Relaxed structures from a DFT study of In on Si's site near the interface of amorphous SiO2 on amorphous InGaZnO4 (model 2)

They can include metastable forms and reference structures, such as a clean host or a free molecule. Learned potentials proposed many of the starting structures, and made any amorphous part.

A periodic cell (Ga20In21O150Si34Zn20, charge +1), relaxed in r2SCAN:
245
Lattice="11 0 0 0 11 0 0 0 26.7144" pbc="T T T"
In 8.434 5.808 0.133
In 0.034 9.027 0.104
O 7.03 1.438 0.214
O 3.497 9.048 0.156
Zn 9.058 1.158 0.265
O 7.288 3.957 0.525
Zn 10.711 3.56 0.616
O 6.722 6.905 0.75
O 6.776 9.489 0.995
O 9.768 10.534 1.003
Zn 5.972 0.238 1.197
Zn 2.656 7.543 1.244
Ga 2.565 10.518 1.158
O 9.742 7.774 1.282
O 3.977 6.247 1.699
O 4.24 0.027 1.85
O 9.556 2.418 1.8
Zn 2.337 2.554 1.764
O 1.447 9.162 1.833
O 1.014 4.082 2.002
O 9.116 5.306 2.092
O 1.635 0.847 2.193
In 8.517 9.221 2.288
Zn 10.72 6.562 2.396
Zn 10.575 0.73 2.479
In 7.9 3.425 2.601
In 5.732 6.667 2.611
O 1.51 6.832 2.939
O 3.546 3.331 2.966
In 2.862 5.25 3.207
O 6.591 1.962 3.317
O 7.495 7.631 3.459
Ga 4.564 10.242 3.523
O 8.946 10.831 3.537
O 6.765 5.062 3.64
Ga 1.633 8.581 3.668
O 3.535 8.737 3.724
In 0.069 3.618 3.8
O 6.377 10.193 3.769
Ga 8.507 5.972 3.854
Zn 4.815 2.382 4.031
Zn 1.924 0.843 4.314
O 0.16 1.649 4.261
Ga 7.365 0.673 4.45
O 9.149 4.082 4.405
O 4.45 6.259 4.43
O 10.088 6.735 4.424
O 3.873 0.622 4.532
O 0.922 10.018 4.632
O 1.551 4.655 5.069
Zn 6.907 8.678 5.123
Zn 10.078 0.094 5.166
Ga 5.74 5.146 5.339
Ga 3.724 7.715 5.472
O 8.643 1.384 5.64
O 4.576 3.645 5.591
O 1.798 7.776 5.556
O 5.04 9.022 5.953
Ga 2.77 3.626 6.119
O 6.651 6.759 6.123
O 8.355 9.58 6.057
O 6.196 0.977 6.24
In 0.25 6.345 6.151
O 2.34 1.819 6.251
In 9.052 3.293 6.429
O 7.043 4.25 6.417
In 4.337 0.063 6.545
Ga 1.099 9.502 6.478
O 10.988 10.994 6.941
O 9.542 5.363 7.125
O 3.992 6.685 7.051
Zn 7.893 0.437 7.288
Zn 6.162 2.707 7.281
Ga 7.728 5.832 7.33
O 2.706 9.883 7.274
Ga 0.883 1.524 7.402
O 10.905 3.079 7.432
O 10.886 8.335 7.449
Zn 5.565 7.782 7.503
Ga 9.07 8.856 7.55
O 2.815 4.115 7.881
O 8.052 2.317 8.115
O 1.094 6.126 8.212
Ga 2.988 5.939 8.368
O 8.177 7.463 8.371
O 4.423 0.645 8.606
O 8.418 10.171 8.739
Zn 3.369 2.51 8.85
Zn 0.094 4.505 8.764
O 5.431 3.067 9.029
O 5.408 8.809 9.041
O 1.69 1.452 9.056
O 7.179 5.288 9.071
Ga 0.682 7.85 9.246
In 3.501 9.769 9.212
O 2.597 7.782 9.604
Ga 8.624 2.739 9.788
Ga 8.721 6.196 9.82
Ga 5.652 4.664 9.923
O 4.119 5.717 9.853
Zn 9.928 10.598 9.938
O 0.602 9.621 10.028
O 9.984 1.537 10.084
O 9.486 4.418 10.17
O 10.312 7.137 10.222
In 7.103 8.978 10.192
In 5.256 1.355 10.48
Ga 0.709 2.033 10.47
O 1.038 3.877 10.736
O 3.666 2.674 10.836
O 7.41 2.161 11.088
Ga 3.641 7.126 11.142
O 3.501 10.675 11.107
O 7.866 7.152 11.171
O 6.142 10.609 11.291
O 8.802 9.781 11.433
Ga 2.734 4.003 11.592
O 5.928 4.734 11.758
O 5.274 7.834 11.814
In 1.567 10.184 11.826
O 0.836 1.15 12.041
Zn 10.591 4.64 11.964
O 2.908 5.765 12.234
In 9.628 7.97 12.241
In 7.747 0.422 12.341
O 2.715 8.389 12.383
Zn 6.958 3.385 12.673
In 4.537 9.644 12.652
O 10.753 6.319 12.829
In 6.646 6.425 12.751
Zn 1.423 7.112 13.178
O 0.21 9.108 13.302
O 6.198 1.785 13.364
O 2.573 3.475 13.354
O 10.396 3.337 13.576
O 8.11 4.633 13.623
O 8.058 7.646 13.788
In 1.137 1.991 13.905
O 2.056 10.839 13.949
O 8.431 0.158 14.174
In 3.402 5.1 14.265
O 5.398 10.507 14.252
O 5.194 6.282 14.395
Si 9.271 3.979 14.585
Si 0.879 9.934 14.568
Si 5.551 1.048 14.668
O 4.099 1.698 15.017
O 2.071 6.495 15.062
O 10.824 10.998 15.19
Si 7.968 7.955 15.373
Si 9.243 10.672 15.433
O 8.549 2.858 15.532
O 3.855 8.313 15.546
O 9.991 4.98 15.678
Si 5.147 7.353 15.653
O 6.42 8.312 15.704
O 1.292 8.915 15.743
O 9.037 9.093 15.748
O 1.698 2.629 15.755
O 6.42 1.368 16.02
Si 2.387 7.779 16.017
Si 3.234 2.481 16.109
O 4.013 4.025 16.175
O 8.188 6.677 16.333
Si 7.882 1.797 16.555
O 8.815 0.498 16.749
Si 9.431 5.842 16.921
O 4.919 6.399 16.947
Si 4.76 4.869 17.399
O 3.336 1.838 17.577
O 10.483 6.871 17.599
O 2.442 7.481 17.593
O 6.233 4.368 17.772
O 7.825 2.421 18.063
O 8.842 4.888 18.129
O 0.952 0.584 18.28
Si 7.591 3.934 18.504
Si 2.194 1.582 18.685
O 3.824 4.686 18.682
O 10.444 9.372 18.672
Si 10.518 7.767 18.979
O 1.557 2.969 19.21
Si 2.451 7.831 19.166
Si 10.993 10.759 19.315
O 2.944 9.33 19.475
O 0.958 7.505 19.697
O 9.791 0.697 19.916
O 3.04 0.892 19.883
O 3.489 6.927 19.986
O 9.36 7.232 19.961
Si 3.742 5.363 20.149
O 7.501 4.109 20.16
Si 2.567 10.499 20.533
O 0.941 10.466 20.63
Si 1.361 3.595 20.686
O 10.891 4.193 20.822
O 5.195 5.274 20.85
In 9.479 5.534 20.944
O 2.565 4.654 20.969
Si 6.478 4.524 21.397
O 8.13 9.3 21.389
Si 9.366 0.485 21.466
O 9.493 9.816 21.743
O 1.544 2.428 21.805
O 7.801 0.738 21.886
O 3.243 10.38 21.973
O 7.494 5.581 22.163
O 5.999 3.32 22.323
O 5.769 9.919 22.413
O 10.257 1.324 22.498
Si 7.328 10.271 22.472
Si 0.578 2.072 23.037
Si 4.429 10.61 23.024
O 4.88 1.142 23.294
O 9.673 5.378 23.268
O 8.555 7.639 23.427
Si 5.353 2.635 23.642
Si 8.201 6.089 23.601
O 0.188 3.41 23.849
O 7.921 10.091 23.978
O 1.365 1.161 24.109
O 4.015 3.381 24.213
O 1.071 5.85 24.248
Si 10.798 4.862 24.374
O 3.926 9.948 24.397
Si 8.845 8.844 24.498
O 6.505 2.762 24.781
O 3.237 7.363 24.801
O 7.549 5.62 24.938
O 10.355 9.144 24.869
Si 2.112 6.344 25.397
Si 4.006 8.678 25.394
O 5.592 8.345 25.49
Si 1.208 1.276 25.718
Si 3.52 3.517 25.755
O 10.189 4.851 25.89
O 8.158 8.264 25.868
O 2.846 4.966 25.955
O 10.794 1.894 26.194
O 2.393 2.387 26.253
O 1.53 10.826 26.335
Si 6.418 2.88 26.407
O 1.307 7.109 26.569
Si 6.724 8.29 26.616
O 4.81 3.14 26.697

A periodic cell (Ga20In21O150Si34Zn20, charge +1), relaxed in r2SCAN:
245
Lattice="11 0 0 0 11 0 0 0 26.7144" pbc="T T T"
O 7.023 1.403 0.139
In 8.463 5.705 0.07
In 0.09 9.015 0.111
O 3.613 9.098 0.104
Zn 9.056 1.138 0.271
O 7.299 3.91 0.522
Zn 10.77 3.504 0.667
O 6.825 6.881 0.733
O 6.89 9.458 0.909
Zn 5.964 0.132 1.032
O 9.818 10.534 1.008
Zn 2.766 7.597 1.246
Ga 2.623 10.524 1.163
O 9.819 7.804 1.321
O 4.037 6.261 1.689
O 4.296 0.034 1.843
O 9.564 2.393 1.805
Zn 2.393 2.552 1.794
O 1.539 9.159 1.836
O 1.055 4.075 2.055
O 9.13 5.306 2.087
O 1.679 0.845 2.207
In 8.572 9.217 2.286
Zn 10.774 6.523 2.36
Zn 10.609 0.731 2.477
In 7.931 3.431 2.604
In 5.798 6.667 2.584
O 3.598 3.352 2.984
O 1.544 6.832 2.954
In 2.897 5.265 3.192
O 6.631 1.996 3.361
O 7.526 7.639 3.459
Ga 4.601 10.258 3.524
O 8.972 10.834 3.538
O 6.795 5.073 3.649
Ga 1.659 8.58 3.666
O 3.562 8.755 3.735
In 0.105 3.624 3.848
Ga 8.544 5.982 3.835
O 6.406 10.187 3.776
Zn 4.855 2.391 4.05
Zn 1.942 0.832 4.31
O 0.179 1.645 4.268
Ga 7.401 0.669 4.427
O 9.175 4.087 4.418
O 4.474 6.27 4.427
O 10.118 6.731 4.428
O 3.894 0.633 4.527
O 0.931 10.015 4.625
O 1.573 4.67 5.092
Zn 6.914 8.676 5.124
Zn 10.091 0.101 5.168
Ga 5.759 5.164 5.332
Ga 3.74 7.722 5.467
O 4.604 3.652 5.619
O 1.81 7.788 5.569
O 8.645 1.378 5.654
O 5.047 9.033 5.968
Ga 2.793 3.63 6.116
O 6.651 6.779 6.142
O 8.358 9.582 6.057
In 0.26 6.354 6.151
O 6.185 0.995 6.262
O 2.353 1.825 6.25
In 9.029 3.297 6.428
O 7.048 4.271 6.433
In 4.336 0.074 6.546
Ga 1.102 9.503 6.471
O 10.996 10.998 6.941
O 3.982 6.695 7.059
O 9.537 5.378 7.168
Zn 7.867 0.452 7.287
Zn 6.125 2.733 7.282
Ga 7.718 5.848 7.35
O 2.701 9.906 7.27
Ga 0.883 1.537 7.383
O 10.885 3.081 7.422
Zn 5.549 7.797 7.514
O 10.881 8.351 7.465
Ga 9.067 8.871 7.551
O 2.802 4.119 7.877
O 8.02 2.339 8.121
O 1.074 6.143 8.224
Ga 2.958 5.937 8.349
O 8.162 7.494 8.4
O 4.396 0.664 8.616
Zn 0.019 4.539 8.727
O 8.408 10.193 8.736
Zn 3.341 2.531 8.871
O 5.397 3.083 9.044
O 1.661 1.474 9.055
O 7.12 5.334 9.09
O 5.378 8.824 9.054
In 3.468 9.794 9.208
Ga 0.649 7.871 9.264
O 2.56 7.827 9.612
Ga 8.576 2.758 9.794
Ga 8.679 6.219 9.845
Ga 5.587 4.691 9.918
O 4.042 5.722 9.862
Zn 9.921 10.621 9.928
O 9.934 1.559 10.106
O 0.582 9.644 10.052
O 9.432 4.44 10.174
In 7.102 8.993 10.16
O 10.282 7.15 10.251
Ga 0.665 2.073 10.446
In 5.202 1.351 10.492
O 0.992 3.912 10.725
O 3.632 2.711 10.874
O 7.357 2.164 11.089
Ga 3.57 7.155 11.13
O 3.478 10.719 11.103
O 7.814 7.165 11.204
O 6.131 10.599 11.292
O 8.795 9.792 11.425
Ga 2.679 4.049 11.595
O 5.805 4.761 11.769
O 5.213 7.817 11.801
In 1.544 10.232 11.85
Zn 10.553 4.676 11.945
O 0.821 1.191 12.015
O 2.814 5.829 12.226
In 7.749 0.437 12.323
In 9.555 7.977 12.27
O 2.67 8.447 12.401
Zn 6.761 3.352 12.638
In 4.542 9.648 12.591
In 6.551 6.428 12.771
O 10.686 6.328 12.869
Zn 1.323 7.223 13.19
O 6.125 1.697 13.331
O 0.163 9.104 13.339
O 2.416 3.599 13.374
O 10.236 3.268 13.473
O 7.923 4.565 13.616
O 7.972 7.588 13.839
In 1.047 2.045 13.884
O 1.902 10.938 14.002
O 8.159 10.843 14.176
In 3.252 5.247 14.263
O 5.09 10.511 14.311
O 5.033 6.431 14.444
Si 9.083 3.828 14.492
Si 5.386 1.046 14.633
Si 0.747 10.001 14.6
O 4.012 1.889 14.899
O 10.608 0.022 15.143
O 1.937 6.629 15.118
O 8.402 2.637 15.379
Si 7.895 7.899 15.422
Si 9.072 10.56 15.433
O 9.787 4.759 15.636
O 1.592 2.676 15.756
Si 5.031 7.444 15.751
O 6.366 8.325 15.783
O 3.724 8.389 15.818
O 1.173 9.049 15.83
O 9.017 8.982 15.814
O 6.225 1.315 16.011
Si 3.15 2.621 16.026
Si 2.211 7.87 16.134
O 3.843 4.192 16.168
O 8.133 6.613 16.377
Si 7.708 1.697 16.503
O 8.596 0.375 16.737
Si 9.319 5.657 16.867
O 4.856 6.475 17.045
Si 4.699 4.923 17.399
O 3.402 2.011 17.489
O 6.173 4.318 17.555
O 10.538 6.383 17.628
O 2.061 7.521 17.726
O 7.718 2.36 17.987
O 8.706 4.798 18.198
O 1.022 0.861 18.305
Si 7.39 3.833 18.499
Si 2.373 1.743 18.679
O 3.902 4.764 18.779
O 10.265 9.927 19.234
O 1.76 3.089 19.329
Si 2.235 7.932 19.258
Si 0.114 0.304 19.524
In 10.515 5.661 19.466
O 2.765 9.414 19.453
O 3.332 0.963 19.733
O 3.24 6.965 20.031
O 7.123 3.933 20.074
O 10.06 1.32 20.246
Si 3.814 5.474 20.238
O 0.897 7.452 20.292
O 10.41 7.673 20.454
Si 2.751 10.67 20.494
Si 9.72 9.225 20.605
O 1.187 10.951 20.701
Si 1.538 3.675 20.824
O 0.13 4.464 20.856
O 5.264 5.581 20.905
O 8.143 9.024 20.931
O 2.796 4.639 21.152
Si 6.444 4.59 21.406
Si 9.572 0.776 21.72
O 7.966 0.549 21.783
O 10.142 10.209 21.827
O 1.522 2.481 21.897
O 3.48 10.411 21.866
O 7.529 5.474 22.178
O 5.937 9.819 22.233
Si 7.528 10.003 22.166
O 5.801 3.409 22.284
O 10.169 1.71 22.87
Si 4.668 10.553 22.94
O 5.104 1.074 23.244
Si 0.679 2.194 23.24
O 9.728 4.944 23.42
O 8.947 7.377 23.353
Si 8.385 5.853 23.515
Si 5.351 2.621 23.611
O 8.124 9.759 23.647
O 1.414 1.091 24.152
O 3.947 3.202 24.214
O 0.694 3.5 24.166
O 1.024 6.021 24.303
O 4.107 9.878 24.282
Si 9.037 8.629 24.391
Si 10.906 4.863 24.501
O 6.503 2.82 24.743
O 3.303 7.359 24.803
O 7.628 5.622 24.888
O 10.483 9.082 24.854
Si 2.154 6.377 25.409
Si 4.115 8.662 25.354
O 5.687 8.285 25.458
Si 3.502 3.475 25.747
Si 1.232 1.238 25.762
O 8.261 8.191 25.766
O 2.854 4.946 25.896
O 10.322 4.854 26.036
O 10.808 1.847 26.211
O 2.402 2.353 26.325
Si 6.417 2.868 26.373
O 1.564 10.788 26.364
Si 6.849 8.232 26.548
O 1.41 7.133 26.626
O 4.814 3.138 26.679

A periodic cell (Ga20In21O150Si34Zn20, charge +1), relaxed in HSE06:
245
Lattice="11 0 0 0 11 0 0 0 26.7144" pbc="T T T"
O 3.587 9.073 0.013
O 6.973 1.309 0.089
In 8.389 5.559 0.051
In 0.091 8.975 0.115
Zn 9.014 1.069 0.232
O 7.234 3.814 0.528
Zn 10.724 3.43 0.657
O 6.852 6.824 0.72
Zn 5.91 0.016 0.946
O 6.877 9.373 0.907
O 9.805 10.491 0.99
Ga 2.6 10.512 1.122
Zn 2.782 7.571 1.19
O 9.861 7.802 1.359
O 4.071 6.276 1.711
O 9.488 2.329 1.751
Zn 2.34 2.565 1.79
O 1.563 9.125 1.802
O 4.276 10.962 1.82
O 0.977 4.048 2.047
O 9.094 5.267 2.057
O 1.673 0.831 2.168
Zn 10.802 6.457 2.321
In 8.586 9.188 2.273
Zn 10.587 0.727 2.445
In 7.931 3.397 2.62
In 5.832 6.66 2.584
O 1.567 6.813 2.944
O 3.55 3.363 2.982
In 2.943 5.292 3.219
O 6.621 2.004 3.392
O 7.539 7.628 3.457
Ga 4.586 10.261 3.529
O 8.962 10.805 3.526
Ga 1.67 8.565 3.648
O 6.805 5.072 3.657
Ga 8.557 5.96 3.806
O 3.556 8.761 3.76
O 6.386 10.183 3.796
In 0.133 3.635 3.893
Zn 4.832 2.405 4.047
O 0.175 1.645 4.221
Zn 1.929 0.815 4.293
Ga 7.404 0.653 4.402
O 9.181 4.051 4.397
O 4.489 6.289 4.439
O 10.144 6.661 4.401
O 3.884 0.636 4.53
O 0.935 9.999 4.607
O 1.581 4.682 5.1
Zn 6.911 8.675 5.136
Zn 10.091 0.118 5.154
Ga 5.772 5.176 5.34
Ga 3.739 7.737 5.481
O 8.621 1.369 5.642
O 4.598 3.686 5.596
O 1.803 7.795 5.569
O 5.041 9.046 5.986
Ga 2.803 3.647 6.126
In 0.267 6.374 6.148
O 8.35 9.584 6.079
O 2.337 1.857 6.244
O 6.639 6.777 6.161
O 6.16 1.01 6.31
In 9.005 3.288 6.411
O 7.052 4.276 6.447
Ga 1.113 9.52 6.465
In 4.332 0.085 6.559
O 0.019 0.024 6.911
O 9.539 5.387 7.135
O 3.957 6.733 7.081
Zn 7.85 0.446 7.283
Zn 6.139 2.742 7.324
O 2.702 9.93 7.285
Ga 0.879 1.567 7.386
O 10.861 3.097 7.388
Ga 7.723 5.855 7.359
Zn 5.535 7.811 7.535
O 10.89 8.384 7.478
Ga 9.071 8.881 7.567
O 2.826 4.145 7.878
O 8.034 2.346 8.133
O 1.062 6.161 8.227
Ga 2.944 5.955 8.366
O 8.176 7.491 8.383
O 4.372 0.7 8.638
Zn 10.929 4.588 8.671
O 8.408 10.195 8.752
Zn 3.321 2.567 8.904
O 1.627 1.542 9.066
O 5.407 3.119 9.08
O 7.106 5.372 9.101
O 5.387 8.871 9.063
In 3.476 9.818 9.223
Ga 0.632 7.909 9.285
O 2.537 7.869 9.636
Ga 8.572 2.783 9.809
Ga 5.579 4.734 9.947
O 4.04 5.774 9.876
Ga 8.651 6.266 9.864
Zn 9.894 10.66 9.968
O 9.932 1.597 10.139
O 0.545 9.67 10.102
O 9.424 4.479 10.162
In 7.085 9.064 10.182
O 10.254 7.196 10.258
In 5.204 1.403 10.491
Ga 0.655 2.114 10.485
O 0.989 3.932 10.809
O 3.648 2.761 10.899
O 7.364 2.201 11.115
O 3.444 10.729 11.11
Ga 3.533 7.193 11.157
O 7.785 7.237 11.204
O 6.102 10.663 11.306
O 8.752 9.843 11.46
Ga 2.672 4.064 11.655
O 5.851 4.822 11.79
O 5.169 7.877 11.824
In 1.521 10.267 11.877
Zn 10.556 4.722 11.986
O 0.836 1.234 12.052
O 2.817 5.853 12.252
In 9.53 8.03 12.279
In 7.707 0.477 12.368
O 2.643 8.484 12.428
In 4.502 9.702 12.608
Zn 6.817 3.417 12.673
In 6.513 6.516 12.777
O 10.664 6.401 12.868
Zn 1.289 7.293 13.256
O 6.162 1.762 13.373
O 2.457 3.638 13.438
O 0.148 9.151 13.379
O 10.297 3.347 13.565
O 7.979 4.599 13.671
O 7.941 7.644 13.843
In 1.074 2.088 13.922
O 1.892 10.973 14.03
O 8.182 10.904 14.205
In 3.247 5.324 14.288
O 5.096 10.578 14.299
O 5.021 6.499 14.471
Si 9.123 3.88 14.571
Si 0.745 10.039 14.64
Si 5.416 1.099 14.659
O 4.06 1.957 14.932
O 10.611 0.049 15.197
O 1.933 6.686 15.152
O 8.439 2.665 15.419
Si 7.873 7.945 15.43
Si 9.073 10.597 15.468
O 1.632 2.68 15.794
O 9.783 4.799 15.757
Si 5.03 7.496 15.787
O 6.354 8.389 15.797
O 9 9.017 15.826
O 3.718 8.429 15.873
O 1.18 9.089 15.866
O 6.256 1.338 16.037
Si 3.19 2.7 16.04
O 3.823 4.29 16.173
Si 2.208 7.91 16.191
O 8.093 6.646 16.363
Si 7.731 1.734 16.535
O 8.606 0.408 16.778
Si 9.267 5.731 16.947
O 4.889 6.527 17.079
Si 4.668 4.985 17.433
O 3.503 2.166 17.523
O 6.109 4.312 17.58
O 10.409 6.518 17.756
O 2.058 7.533 17.771
O 7.736 2.422 18.006
O 1.145 0.957 18.188
O 8.607 4.905 18.274
Si 7.337 3.874 18.522
Si 2.443 1.854 18.667
O 3.858 4.86 18.805
O 10.478 9.942 18.943
Si 0.212 0.349 19.335
O 1.733 3.14 19.319
Si 2.179 7.968 19.309
O 2.89 9.395 19.437
O 3.368 1.02 19.709
In 10.219 5.984 19.656
O 10.084 1.233 20.093
O 7.034 3.947 20.087
O 0.642 7.933 20.077
O 3.042 6.937 20.16
Si 3.725 5.491 20.295
Si 10.434 9.043 20.285
Si 2.829 10.686 20.419
O 9.163 7.963 20.469
O 1.232 10.921 20.561
Si 1.434 3.749 20.788
O 0.11 4.662 20.767
O 7.892 8.498 20.901
O 5.173 5.586 20.974
O 2.755 4.586 21.195
Si 6.361 4.583 21.423
O 8.002 0.24 21.489
Si 9.586 0.563 21.501
O 10.167 9.994 21.558
O 1.312 2.512 21.81
O 3.561 10.445 21.795
Si 7.605 9.759 22.068
O 7.46 5.458 22.185
O 6.005 9.655 22.193
O 5.772 3.361 22.28
O 10.098 1.456 22.728
Si 4.756 10.458 22.87
O 5.244 0.958 23.215
Si 0.542 2.09 23.156
O 9.647 4.867 23.408
O 8.958 7.288 23.374
Si 8.326 5.799 23.519
O 8.264 9.693 23.532
Si 5.367 2.522 23.586
O 1.329 1.027 24.08
O 0.514 3.363 24.123
O 3.933 3.032 24.172
O 4.148 9.761 24.178
O 0.993 5.883 24.293
Si 9.08 8.556 24.376
Si 10.831 4.767 24.482
O 6.492 2.776 24.731
O 3.273 7.285 24.749
O 7.562 5.589 24.885
O 10.526 8.973 24.855
Si 4.104 8.582 25.29
Si 2.142 6.284 25.368
O 5.668 8.191 25.459
Si 1.183 1.191 25.697
Si 3.481 3.374 25.686
O 8.247 8.204 25.731
O 2.886 4.864 25.814
O 10.255 4.776 26.015
O 10.766 1.778 26.182
O 2.344 2.306 26.258
O 1.542 10.756 26.32
Si 6.373 2.777 26.356
Si 6.85 8.166 26.527
O 4.77 3.029 26.642
O 1.426 7.032 26.6

A periodic cell (Ga20In21O150Si34Zn20, charge -1), relaxed in HSE06:
245
Lattice="11 0 0 0 11 0 0 0 26.7144" pbc="T T T"
In 8.379 5.708 0.035
O 6.949 1.442 0.134
In 10.991 9.069 0.064
Zn 9.023 1.181 0.204
O 3.542 9.082 0.17
O 7.239 3.928 0.543
Zn 10.73 3.54 0.635
O 6.754 6.893 0.729
Zn 5.875 0.126 0.927
O 6.805 9.458 0.919
O 9.744 10.582 0.983
Zn 2.676 7.594 1.242
Ga 2.551 10.539 1.153
O 9.779 7.882 1.342
Zn 2.362 2.58 1.739
O 3.981 6.279 1.706
O 4.242 0.056 1.82
O 9.511 2.415 1.762
O 1.455 9.197 1.84
O 1.007 4.085 2.05
O 9.078 5.345 2.052
O 1.645 0.878 2.199
Zn 10.726 6.568 2.33
In 8.505 9.252 2.257
Zn 10.561 0.761 2.437
In 7.901 3.436 2.589
In 5.753 6.661 2.57
O 1.507 6.845 2.943
O 3.534 3.361 2.983
In 2.859 5.275 3.188
O 6.609 2.03 3.397
O 7.473 7.647 3.442
Ga 4.563 10.279 3.488
O 8.926 10.824 3.533
O 6.765 5.08 3.624
Ga 1.632 8.601 3.649
O 3.531 8.777 3.732
In 0.082 3.627 3.833
Ga 8.504 5.995 3.791
O 6.357 10.199 3.781
Zn 4.806 2.4 4.033
O 0.137 1.655 4.24
Zn 1.904 0.842 4.296
Ga 7.362 0.671 4.424
O 9.151 4.068 4.372
O 4.446 6.27 4.408
O 10.077 6.715 4.407
O 3.862 0.629 4.529
O 0.914 10.019 4.63
Zn 10.08 0.096 5.145
O 1.54 4.664 5.082
Zn 6.887 8.68 5.108
Ga 5.735 5.147 5.307
Ga 3.713 7.718 5.45
O 1.783 7.787 5.541
O 8.619 1.341 5.647
O 4.561 3.669 5.595
O 5.031 9.004 5.969
Ga 2.763 3.64 6.131
In 0.241 6.351 6.106
O 6.632 6.717 6.116
O 8.316 9.56 6.088
O 6.168 0.958 6.252
O 2.32 1.838 6.254
In 9.012 3.244 6.382
O 7.043 4.217 6.379
In 4.326 0.039 6.53
Ga 1.087 9.492 6.471
O 10.989 10.982 6.924
O 3.94 6.682 7.025
O 9.539 5.309 7.078
Zn 7.856 0.386 7.287
Zn 6.147 2.693 7.256
Ga 7.729 5.785 7.297
O 2.692 9.879 7.266
Ga 0.87 1.507 7.4
O 10.849 3.023 7.385
O 10.859 8.33 7.434
Zn 5.548 7.722 7.484
Ga 9.036 8.829 7.571
O 2.789 4.128 7.888
O 8.034 2.277 8.117
O 1.032 6.096 8.156
O 8.192 7.385 8.323
Ga 2.933 5.965 8.356
O 4.394 0.6 8.59
Zn 10.934 4.52 8.621
O 8.352 10.109 8.769
Zn 3.307 2.52 8.876
O 5.371 3.064 8.978
O 7.149 5.252 9.031
O 5.402 8.731 9.035
O 1.636 1.462 9.072
Ga 0.623 7.812 9.221
In 3.528 9.688 9.177
O 2.529 7.731 9.539
Ga 8.588 2.678 9.8
O 4.127 5.755 9.796
Ga 8.667 6.168 9.799
Ga 5.613 4.651 9.881
O 0.462 9.559 10.038
Zn 9.793 10.557 10.027
O 9.459 4.375 10.111
O 9.946 1.492 10.163
O 10.275 7.066 10.206
In 6.998 8.939 10.287
In 5.268 1.339 10.39
Ga 0.675 1.969 10.527
O 3.692 2.628 10.85
O 1.032 3.775 10.853
O 7.327 2.114 11.062
Ga 3.644 7.045 11.143
O 3.437 10.529 11.057
O 7.823 7.108 11.153
O 6.059 10.615 11.253
O 8.682 9.702 11.501
Ga 2.722 3.88 11.682
O 5.879 4.734 11.702
In 1.521 10.075 11.744
Zn 10.557 4.631 11.9
O 5.244 7.844 11.852
O 0.906 1.071 12.098
O 2.974 5.645 12.249
In 9.61 7.914 12.233
O 2.648 8.222 12.277
In 7.568 0.352 12.425
Zn 6.848 3.35 12.612
In 6.634 6.391 12.748
O 10.749 6.281 12.793
In 4.323 9.592 12.753
Zn 1.409 7.034 13.235
O 0.265 9.022 13.294
O 6.162 1.785 13.443
O 2.556 3.41 13.448
O 10.263 3.328 13.5
O 8.024 4.648 13.47
O 8.114 7.546 13.787
O 2.394 10.447 13.787
O 8.9 0.55 13.858
In 0.933 2.073 13.895
O 5.556 10.441 14.127
In 3.417 5.072 14.295
O 5.235 6.216 14.379
Si 9.111 3.971 14.485
Si 1.094 9.818 14.483
Si 5.575 0.948 14.711
O 0.12 0.031 14.983
O 4.127 1.522 15.149
O 2.143 6.494 15.111
Si 9.483 10.865 15.158
Si 8.138 8.006 15.343
O 8.268 2.911 15.378
O 9.024 9.346 15.379
O 9.84 4.898 15.576
O 3.983 8.228 15.586
O 1.648 2.441 15.725
Si 5.261 7.24 15.676
O 6.566 8.15 15.745
O 1.396 8.886 15.749
O 6.54 1.082 16.011
Si 3.178 2.39 16.109
O 3.907 3.956 16.134
Si 2.492 7.76 16.101
O 8.73 7.014 16.427
O 9.116 0.678 16.488
Si 7.933 1.769 16.469
O 5.057 6.223 16.911
Si 9.509 5.695 16.954
Si 4.695 4.733 17.4
O 3.252 1.896 17.622
O 2.564 7.582 17.674
O 6.025 3.955 17.766
O 10.803 6.033 17.778
O 8.456 4.903 17.923
O 7.913 2.32 17.979
O 0.845 0.795 18.406
Si 7.468 3.779 18.492
O 3.716 4.779 18.643
Si 2.148 1.733 18.788
O 9.884 9.912 19.24
O 1.577 3.139 19.294
Si 2.63 7.978 19.266
O 3.174 9.49 19.5
Si 10.928 0.118 19.578
In 10.791 6.416 19.773
O 3.051 1.05 19.941
O 3.751 7.032 19.942
O 1.248 7.774 19.97
O 7.37 3.811 20.101
Si 3.856 5.454 20.123
O 10.024 1.245 20.354
O 9.364 7.601 20.502
Si 2.644 10.609 20.539
Si 9.207 9.159 20.562
O 1.042 10.578 20.628
Si 1.402 3.844 20.746
O 5.323 5.251 20.699
O 0.092 4.718 20.808
O 7.62 9.428 20.886
O 2.736 4.751 21.028
Si 6.526 4.431 21.343
Si 9.474 0.726 21.797
O 9.811 10.11 21.811
O 1.406 2.642 21.852
O 7.862 0.774 22.028
O 3.2 10.511 22.032
O 7.396 5.432 22.23
Si 7.285 10.246 22.249
O 5.856 3.269 22.253
O 5.7 10.113 22.403
O 10.188 1.601 22.942
Si 4.383 10.71 23.077
Si 0.644 2.25 23.194
O 9.631 5.005 23.436
O 8.791 7.424 23.377
O 4.741 1.224 23.489
Si 8.273 5.891 23.501
Si 5.274 2.723 23.631
O 7.893 9.802 23.702
O 1.471 1.207 24.123
O 0.583 3.526 24.176
O 3.963 3.518 24.218
O 0.944 6.049 24.307
Si 8.881 8.699 24.361
O 3.923 9.961 24.425
Si 10.817 4.896 24.483
O 6.442 2.869 24.761
O 3.214 7.395 24.827
O 10.322 9.175 24.845
O 7.536 5.648 24.894
Si 2.05 6.427 25.412
Si 4.013 8.691 25.395
O 5.585 8.32 25.481
Si 1.235 1.304 25.718
Si 3.462 3.599 25.746
O 8.175 8.22 25.779
O 10.251 4.895 26.033
O 2.744 5.024 25.976
O 10.809 1.877 26.207
O 2.394 2.425 26.301
O 1.539 10.85 26.338
Si 6.348 2.909 26.375
Si 6.766 8.242 26.542
O 1.302 7.204 26.613
O 4.757 3.22 26.69
